formula, symmetry, case, theory, remark, net p spin on the atom (in its PAW sphere) [electrons]
quartz (silicon(IV) oxide), P3_221, "substitutional S impurity at the O site, charge +1, spin 1/2, about C1 symmetry, nucleus: O with 2 Si at 1.62 Å, 3.31 Å from the atom with the most spin", HSE06, -, 0.009
beta-Si3N4, P63/m, "Sb on N's site, charge -3, spin 1/2, on the N site with 3 Si at a mean 1.74 Å, about C1 symmetry, nucleus: N with 3 Si at 1.71 to 1.82 Å, 4.61 Å from the atom with the most spin", HSE06, this charge is never the stable one, 0.014
monoclinic HfO2, P21/c, "Mo on Hf's site, charge -1, spin 3/2, about C1 symmetry, nucleus: O with 2 Hf at 2.00 to 2.11 Å and 1 Mo at 2.02 Å, 2.02 Å from the atom with the most spin", HSE06, -, 0.021
α-aluminum(III) oxide, R-3c, "vacancy–Si defect pair (V_O–Si_Al), charge -2, spin 1/2, about C1 symmetry, nucleus: O with 3 Al at 1.76 to 1.83 Å, 2.74 Å from the atom with the most spin", HSE06, -, 0.034